Relaxed structures from a DFT study of Ga on Al's site at the Sb core of the 90° Shockley partial in AlSb (F-43m)

They can include metastable forms and reference structures, such as a clean host or a free molecule. Learned potentials proposed many of the starting structures, and made any amorphous part.

The defect in the dipole's cell (Al287GaSb288), relaxed in r2SCAN:
576
Lattice="21.3824 -21.4636 0.0156 23.9224 21.4636 -0.0279 0 0 17.4789" pbc="T T T"
Sb 22.247 -18.338 0.013
Al 24.748 -17.435 0.015
Sb 24.636 -14.758 0.01
Sb 17.073 -14.741 0.012
Al 19.603 -13.847 0.014
Sb 11.959 -11.171 0.023
Sb 19.565 -11.167 0.011
Al 22.093 -10.279 0.008
Sb 22.127 -7.599 0.009
Sb 29.621 -7.619 0.001
Al 32.132 -6.758 0.023
Al 9.372 -6.666 0.019
Al 17.096 -6.689 0.002
Al 24.651 -6.701 0.005
Sb 32.19 -4.08 0.022
Sb 9.277 -3.987 0.02
Sb 24.781 -4.021 0.004
Al 4.174 -3.119 0.015
Al 19.793 -3.125 0.001
Al 27.308 -3.115 -0.004
Sb 20.168 -0.464 -0.002
Al 1.229 0.453 0.026
Sb 23.03 3.126 -0.001
Sb 38.592 3.094 0.016
Sb 15.637 3.261 -0.007
Al 25.566 4.039 -0.001
Al 41.115 4.044 -0.007
Al 18.129 4.081 0.003
Sb 33.33 6.65 0.034
Sb 18.204 6.736 0.008
Sb 25.689 6.714 0.002
Al 20.704 7.615 0.001
Al 28.225 7.602 0.008
Al 35.873 7.583 0.003
Sb 13.214 10.25 -0.014
Sb 20.727 10.283 0.007
Sb 28.266 10.283 0.003
Al 15.718 11.118 0.029
Al 23.23 11.187 -0.003
Al 30.799 11.178 0.016
Sb 23.188 13.863 -0.006
Sb 30.772 13.863 -0.002
Al 18.182 14.672 -0.008
Al 25.699 14.761 -0.009
Sb 25.581 17.437 -0.018
Al 20.544 18.314 -0.017
Sb 3.78 -0.453 0.094
Al 8.661 0.43 0.063
Al 33.305 3.943 0.09
Sb 15.691 13.778 0.075
Al 34.71 -3.283 0.211
Al 15.099 0.673 0.319
Sb 35.24 -0.67 0.719
Al 12.734 0.661 1.402
Sb 37.881 -0.661 1.931
Sb 13.324 -3.889 2.02
Al 13.264 -6.594 2.118
Sb 31.344 -0.502 2.13
Al 26.472 0.466 2.109
Sb 11.942 3.17 2.058
Al 7.069 4.076 2.141
Al 14.386 4.149 2.15
Al 9.477 7.63 2.12
Sb 18.489 -18.32 2.195
Al 21.003 -17.419 2.199
Sb 20.874 -14.746 2.195
Sb 28.367 -14.726 2.17
Al 15.757 -13.884 2.198
Al 23.389 -13.855 2.193
Sb 15.751 -11.181 2.19
Sb 23.345 -11.18 2.189
Sb 30.829 -11.181 2.167
Al 33.348 -10.362 2.183
Al 18.293 -10.277 2.197
Al 25.854 -10.278 2.19
Al 10.696 -10.229 2.212
Sb 33.336 -7.714 2.188
Sb 18.333 -7.588 2.203
Sb 25.881 -7.605 2.188
Sb 10.709 -7.516 2.2
Al 20.877 -6.702 2.195
Al 28.394 -6.724 2.182
Sb 5.493 -3.994 2.208
Sb 21.012 -4.021 2.2
Sb 28.493 -4.046 2.181
Al 38.256 -3.303 2.189
Al 31.003 -3.179 2.202
Al 15.971 -3.066 2.161
Al 23.556 -3.112 2.185
Al 8.02 -3.04 2.244
Sb 23.912 -0.445 2.168
Al 19.046 0.444 2.218
Al 42.792 0.477 2.154
Sb 4.608 3.115 2.183
Sb 19.298 3.118 2.189
Sb 26.838 3.13 2.172
Al 37.185 3.901 2.195
Al 21.807 4.027 2.189
Al 29.416 4.001 2.181
Sb 37.136 6.619 2.18
Sb 21.928 6.702 2.187
Sb 29.507 6.69 2.185
Sb 14.453 6.791 2.185
Al 16.965 7.606 2.193
Al 24.44 7.615 2.187
Al 32.063 7.565 2.229
Sb 16.974 10.262 2.209
Sb 24.483 10.293 2.186
Sb 32.093 10.273 2.2
Al 19.47 11.159 2.191
Al 27.005 11.195 2.186
Sb 19.429 13.828 2.191
Sb 26.979 13.876 2.18
Al 21.92 14.741 2.18
Al 29.505 14.787 2.186
Sb 21.799 17.414 2.168
Al 24.288 18.329 2.165
Sb 23.928 21.001 2.172
Al 35.829 -6.859 2.301
Sb 16.552 -0.447 2.256
Al 5.104 0.459 2.253
Sb 34.539 3.037 2.324
Sb 35.792 -4.205 2.426
Sb 7.705 -0.367 2.413
Al 33.793 0.457 2.653
Sb 12.774 -0.404 3.935
Al 38.902 0.458 4.233
Sb 14.508 -7.516 4.34
Al 12.166 -3 4.264
Sb 27.592 -0.455 4.332
Sb 41.487 -0.46 4.276
Al 30.097 0.462 4.259
Sb 15.555 3.111 4.314
Al 41.108 4.032 4.344
Al 10.74 4.117 4.267
Sb 10.722 6.773 4.294
Al 20.545 18.335 4.346
Sb 22.257 -18.334 4.383
Al 24.758 -17.433 4.385
Sb 17.069 -14.753 4.376
Sb 24.631 -14.762 4.378
Al 19.601 -13.858 4.378
Al 27.131 -13.867 4.371
Sb 11.961 -11.182 4.389
Sb 19.567 -11.179 4.375
Sb 27.078 -11.2 4.371
Al 22.094 -10.287 4.374
Al 29.582 -10.329 4.358
Al 14.489 -10.226 4.365
Sb 29.574 -7.675 4.367
Sb 22.132 -7.609 4.373
Al 32.094 -6.896 4.374
Al 17.072 -6.655 4.385
Al 24.651 -6.704 4.37
Al 9.454 -6.54 4.391
Sb 32.089 -4.259 4.364
Sb 39.481 -4.102 4.403
Sb 17.171 -3.967 4.394
Sb 24.778 -4.028 4.366
Sb 9.483 -3.808 4.394
Al 4.146 -3.132 4.381
Al 19.761 -3.105 4.382
Al 27.299 -3.127 4.362
Sb 3.777 -0.461 4.376
Al 15.274 0.425 4.412
Al 1.252 0.462 4.356
Al 22.712 0.457 4.39
Sb 23.045 3.125 4.369
Sb 30.667 3.095 4.393
Sb 38.563 3.117 4.361
Sb 8.244 3.256 4.358
Al 18.056 4.007 4.366
Al 25.581 4.035 4.36
Sb 33.324 6.641 4.442
Sb 18.17 6.681 4.376
Sb 25.705 6.717 4.365
Al 13.216 7.641 4.366
Al 20.675 7.582 4.37
Al 28.241 7.616 4.366
Al 35.873 7.569 4.374
Sb 13.208 10.289 4.374
Sb 20.712 10.255 4.371
Sb 28.293 10.307 4.366
Al 15.727 11.107 4.402
Al 23.215 11.171 4.37
Al 30.829 11.225 4.375
Sb 15.711 13.757 4.445
Sb 23.177 13.847 4.365
Sb 30.84 13.931 4.364
Al 18.183 14.692 4.385
Al 25.686 14.748 4.362
Sb 25.562 17.422 4.351
Sb 20.155 -0.445 4.454
Al 33.291 3.935 4.509
Al 34.509 -3.305 4.605
Al 8.824 0.665 4.697
Sb 34.009 -0.682 5.14
Al 11.185 0.652 5.781
Sb 31.353 -0.671 6.312
Sb 11.914 3.166 6.434
Sb 30.832 -11.184 6.542
Sb 15.772 -11.149 6.546
Al 13.259 -6.595 6.546
Sb 13.314 -3.888 6.539
Al 30.956 -3.302 6.537
Sb 37.899 -0.51 6.471
Al 26.46 0.482 6.541
Al 42.775 0.462 6.466
Al 14.407 4.036 6.511
Al 21.795 4.014 6.549
Sb 14.438 6.705 6.532
Al 9.484 7.62 6.495
Al 24.438 7.6 6.55
Sb 26.968 13.857 6.545
Al 21.92 14.746 6.548
Al 29.491 14.759 6.543
Sb 21.802 17.425 6.534
Al 24.294 18.339 6.535
Sb 23.953 21.016 6.51
Sb 18.463 -18.332 6.56
Al 20.986 -17.432 6.566
Sb 20.863 -14.756 6.566
Sb 28.365 -14.719 6.572
Al 23.38 -13.867 6.565
Al 15.8 -13.837 6.561
Sb 23.334 -11.191 6.562
Al 18.311 -10.267 6.558
Al 25.843 -10.294 6.553
Al 33.34 -10.333 6.575
Al 10.697 -10.233 6.573
Sb 33.332 -7.681 6.585
Sb 18.35 -7.587 6.553
Sb 25.862 -7.624 6.557
Sb 10.708 -7.521 6.571
Al 35.838 -6.851 6.64
Al 28.375 -6.761 6.554
Al 20.891 -6.702 6.557
Sb 28.443 -4.096 6.555
Sb 5.467 -4.029 6.557
Sb 21.026 -4.027 6.551
Al 38.219 -3.192 6.566
Al 7.981 -3.064 6.559
Al 23.568 -3.118 6.554
Al 15.927 -3.034 6.602
Sb 23.938 -0.454 6.564
Al 4.891 0.449 6.604
Al 18.832 0.452 6.622
Sb 4.603 3.126 6.559
Sb 19.272 3.109 6.555
Sb 26.821 3.144 6.555
Al 29.382 4.034 6.553
Al 37.279 4.021 6.581
Al 7.073 4.084 6.57
Sb 21.921 6.693 6.554
Sb 29.495 6.714 6.56
Sb 37.193 6.706 6.557
Al 16.942 7.577 6.562
Al 32.045 7.598 6.598
Sb 16.966 10.24 6.584
Sb 24.479 10.279 6.552
Sb 32.086 10.296 6.568
Al 19.467 11.134 6.557
Al 27.001 11.177 6.551
Sb 19.439 13.8 6.555
Sb 35.805 -4.198 6.718
Sb 7.378 -0.444 6.655
Sb 34.741 3.088 6.7
Sb 16.222 -0.364 6.771
Al 35.47 0.502 7.023
Sb 11.151 -0.431 8.295
Al 11.795 -3.029 8.625
Al 39.151 0.449 8.603
Al 30.361 0.457 8.617
Al 10.752 4.1 8.632
Sb 24.636 -14.758 8.749
Al 27.124 -13.82 8.743
Sb 19.564 -11.167 8.75
Sb 27.092 -11.156 8.741
Al 14.499 -10.258 8.736
Al 22.092 -10.279 8.747
Al 29.604 -10.286 8.726
Sb 14.541 -7.565 8.708
Sb 22.128 -7.599 8.748
Sb 29.622 -7.618 8.74
Al 17.096 -6.689 8.741
Al 24.652 -6.701 8.745
Sb 39.474 -4.13 8.724
Sb 17.227 -4.013 8.736
Sb 24.783 -4.02 8.744
Al 19.793 -3.125 8.741
Al 27.309 -3.114 8.736
Sb 20.168 -0.464 8.737
Sb 27.768 -0.453 8.663
Sb 41.654 -0.468 8.686
Al 22.694 0.46 8.724
Sb 8.307 3.119 8.723
Sb 23.03 3.126 8.738
Sb 30.699 3.115 8.711
Sb 15.637 3.262 8.732
Al 25.566 4.039 8.738
Al 41.113 4.042 8.731
Al 18.129 4.081 8.743
Sb 18.204 6.736 8.747
Sb 25.689 6.714 8.741
Sb 10.715 6.754 8.678
Al 13.221 7.598 8.716
Al 20.704 7.616 8.741
Al 28.225 7.602 8.747
Al 35.873 7.584 8.742
Sb 13.214 10.25 8.726
Sb 20.727 10.283 8.746
Sb 28.266 10.283 8.743
Al 23.23 11.187 8.737
Sb 23.188 13.863 8.733
Sb 30.772 13.863 8.738
Al 18.183 14.671 8.731
Al 25.699 14.761 8.731
Sb 25.581 17.437 8.721
Al 20.545 18.314 8.722
Sb 22.247 -18.338 8.753
Al 24.748 -17.435 8.755
Sb 17.072 -14.742 8.751
Al 19.602 -13.848 8.753
Sb 11.959 -11.17 8.763
Al 32.133 -6.756 8.762
Al 9.372 -6.666 8.758
Sb 32.193 -4.078 8.762
Sb 9.277 -3.987 8.759
Al 4.174 -3.119 8.754
Sb 3.78 -0.453 8.834
Al 8.661 0.43 8.803
Al 1.228 0.453 8.766
Sb 38.588 3.091 8.752
Al 33.304 3.95 8.829
Sb 33.329 6.654 8.776
Al 15.718 11.118 8.768
Al 30.8 11.178 8.756
Sb 15.691 13.778 8.814
Al 34.713 -3.279 8.955
Al 15.098 0.673 9.058
Sb 35.245 -0.667 9.477
Al 12.734 0.661 10.141
Sb 37.891 -0.664 10.671
Sb 13.324 -3.889 10.759
Al 26.473 0.466 10.847
Sb 11.942 3.17 10.797
Sb 18.488 -18.32 10.934
Al 21.003 -17.419 10.938
Sb 20.874 -14.746 10.934
Sb 28.367 -14.726 10.91
Al 15.757 -13.884 10.937
Al 23.389 -13.855 10.932
Sb 15.751 -11.181 10.929
Sb 23.345 -11.18 10.928
Sb 30.829 -11.181 10.907
Al 33.348 -10.362 10.922
Al 18.293 -10.277 10.937
Al 25.854 -10.278 10.929
Sb 33.337 -7.714 10.928
Sb 18.333 -7.588 10.942
Sb 25.882 -7.605 10.927
Sb 10.709 -7.516 10.94
Al 20.877 -6.701 10.934
Al 28.394 -6.723 10.922
Al 13.264 -6.594 10.857
Sb 5.493 -3.994 10.947
Sb 21.012 -4.021 10.94
Sb 28.494 -4.045 10.921
Al 38.257 -3.307 10.931
Al 31.004 -3.178 10.942
Al 15.971 -3.066 10.9
Al 23.556 -3.112 10.924
Sb 31.348 -0.502 10.874
Sb 23.913 -0.445 10.907
Al 42.79 0.477 10.895
Sb 4.608 3.115 10.922
Sb 19.298 3.118 10.929
Sb 26.838 3.13 10.911
Al 37.185 3.902 10.933
Al 21.807 4.028 10.928
Al 29.417 4.001 10.921
Al 7.069 4.076 10.88
Al 14.386 4.148 10.889
Sb 37.135 6.62 10.919
Sb 21.928 6.702 10.927
Sb 29.507 6.69 10.925
Sb 14.453 6.79 10.925
Al 9.477 7.63 10.86
Al 16.965 7.606 10.933
Al 24.44 7.615 10.927
Sb 16.974 10.262 10.949
Sb 24.483 10.293 10.925
Sb 32.093 10.273 10.941
Al 19.47 11.159 10.931
Al 27.005 11.195 10.926
Sb 19.429 13.828 10.931
Sb 26.979 13.876 10.92
Al 21.92 14.741 10.92
Al 29.505 14.787 10.925
Sb 21.798 17.415 10.908
Al 24.288 18.329 10.905
Sb 23.927 21.001 10.912
Al 10.696 -10.229 10.952
Al 35.83 -6.86 11.041
Al 8.02 -3.04 10.983
Sb 16.552 -0.447 10.995
Al 19.046 0.444 10.957
Al 5.104 0.459 10.992
Al 32.063 7.564 10.972
Sb 34.538 3.04 11.064
Sb 35.792 -4.207 11.169
Sb 7.705 -0.367 11.152
Al 33.795 0.46 11.407
Sb 12.774 -0.404 12.674
Al 12.166 -3 13.004
Sb 41.484 -0.46 13.018
Al 30.096 0.461 13
Al 38.898 0.462 12.971
Al 10.74 4.117 13.006
Sb 10.722 6.773 13.033
Sb 22.256 -18.334 13.122
Al 24.758 -17.433 13.124
Sb 17.07 -14.753 13.116
Sb 24.631 -14.762 13.117
Al 19.601 -13.857 13.117
Al 27.131 -13.867 13.11
Sb 11.961 -11.182 13.128
Sb 19.568 -11.178 13.115
Sb 27.078 -11.2 13.11
Al 22.094 -10.287 13.113
Al 29.582 -10.329 13.097
Al 14.489 -10.226 13.105
Sb 29.575 -7.674 13.107
Sb 22.132 -7.609 13.112
Sb 14.507 -7.517 13.079
Al 32.094 -6.895 13.113
Al 17.072 -6.655 13.124
Al 24.651 -6.704 13.11
Al 9.454 -6.54 13.13
Sb 32.09 -4.258 13.104
Sb 39.48 -4.101 13.146
Sb 17.17 -3.967 13.134
Sb 24.778 -4.028 13.105
Sb 9.483 -3.808 13.133
Al 4.146 -3.131 13.12
Al 19.761 -3.105 13.121
Al 27.298 -3.127 13.101
Sb 3.776 -0.461 13.115
Sb 27.591 -0.455 13.071
Al 1.252 0.462 13.096
Al 22.712 0.457 13.129
Sb 15.555 3.111 13.053
Sb 23.045 3.125 13.109
Sb 30.667 3.093 13.133
Sb 38.565 3.12 13.098
Sb 8.244 3.256 13.097
Al 18.056 4.007 13.105
Al 25.581 4.035 13.099
Al 41.11 4.033 13.083
Sb 18.17 6.681 13.116
Sb 25.705 6.717 13.105
Al 13.216 7.64 13.105
Al 20.675 7.582 13.11
Al 28.241 7.616 13.106
Al 35.874 7.569 13.114
Sb 13.208 10.289 13.113
Sb 20.712 10.255 13.11
Sb 28.293 10.307 13.105
Al 15.727 11.106 13.142
Al 23.215 11.171 13.11
Al 30.829 11.226 13.116
Sb 23.177 13.847 13.105
Sb 30.84 13.931 13.104
Al 18.183 14.692 13.126
Al 25.685 14.748 13.101
Sb 25.561 17.423 13.091
Al 20.544 18.335 13.086
Sb 20.155 -0.445 13.193
Al 15.274 0.425 13.152
Sb 33.326 6.637 13.185
Sb 15.711 13.755 13.185
Al 34.509 -3.3 13.347
Al 33.293 3.928 13.252
Al 8.825 0.665 13.436
Sb 34.005 -0.678 13.897
Al 11.185 0.652 14.52
Sb 31.348 -0.672 15.054
Sb 37.901 -0.499 15.213
Al 42.774 0.463 15.207
Sb 11.914 3.166 15.173
Al 9.484 7.62 15.234
Sb 18.464 -18.332 15.3
Al 20.986 -17.432 15.305
Sb 20.863 -14.756 15.306
Sb 28.365 -14.719 15.311
Al 23.38 -13.867 15.304
Al 15.802 -13.837 15.301
Sb 23.334 -11.191 15.302
Sb 30.832 -11.184 15.281
Sb 15.772 -11.149 15.285
Al 18.311 -10.267 15.298
Al 25.843 -10.294 15.293
Al 33.341 -10.333 15.314
Al 10.697 -10.234 15.313
Sb 33.332 -7.682 15.324
Sb 18.35 -7.587 15.292
Sb 25.861 -7.624 15.297
Sb 10.708 -7.522 15.31
Al 28.374 -6.762 15.294
Al 20.89 -6.702 15.296
Al 13.259 -6.595 15.285
Sb 28.441 -4.097 15.295
Sb 5.467 -4.029 15.296
Sb 21.025 -4.027 15.291
Sb 13.314 -3.888 15.278
Al 30.953 -3.303 15.277
Al 38.216 -3.186 15.307
Al 7.981 -3.064 15.298
Al 23.568 -3.118 15.293
Al 15.927 -3.034 15.341
Sb 23.936 -0.454 15.303
Al 4.891 0.449 15.343
Al 26.458 0.482 15.28
Sb 4.602 3.126 15.298
Sb 19.272 3.109 15.294
Sb 26.821 3.144 15.294
Al 14.407 4.036 15.25
Al 21.795 4.014 15.288
Al 29.382 4.033 15.292
Al 37.289 4.022 15.322
Al 7.072 4.084 15.31
Sb 14.438 6.705 15.271
Sb 21.921 6.693 15.293
Sb 29.494 6.714 15.299
Sb 37.195 6.706 15.297
Al 16.942 7.577 15.301
Al 24.438 7.6 15.289
Al 32.045 7.597 15.337
Sb 16.966 10.239 15.324
Sb 24.479 10.279 15.291
Sb 32.086 10.295 15.308
Al 19.467 11.134 15.296
Al 27.001 11.177 15.29
Sb 19.439 13.8 15.295
Sb 26.968 13.857 15.284
Al 21.92 14.746 15.287
Al 29.491 14.76 15.283
Sb 21.802 17.425 15.274
Al 24.293 18.339 15.275
Sb 23.952 21.016 15.25
Al 35.839 -6.852 15.378
Sb 7.378 -0.444 15.394
Al 18.832 0.451 15.361
Sb 34.757 3.087 15.445
Sb 35.806 -4.199 15.456
Sb 16.222 -0.364 15.51
Ga 35.476 0.507 15.76
Sb 11.152 -0.431 17.035
Al 39.15 0.453 17.347
Sb 14.541 -7.566 17.448
Al 11.796 -3.028 17.365
Sb 27.763 -0.454 17.401
Sb 41.652 -0.468 17.426
Al 30.354 0.457 17.356
Al 10.752 4.1 17.371
Sb 10.715 6.754 17.417
Al 27.124 -13.82 17.483
Sb 27.091 -11.156 17.481
Al 14.499 -10.258 17.476
Al 29.604 -10.287 17.466
Sb 39.473 -4.129 17.462
Sb 17.227 -4.013 17.475
Al 22.693 0.46 17.463
Sb 8.307 3.119 17.463
Sb 30.698 3.114 17.451
Al 13.221 7.598 17.455
